DFT results

willemite-II Si3N4, C incorporated on the N sublattice, 1/16 substitution; PBE0@PBE (remark: doubtful); theoretical maximum gap around the Fermi energy: 2.974 eV [experiment: undoped Si3N4 (amorphous): band gap = 5.0 eV (approximate value)]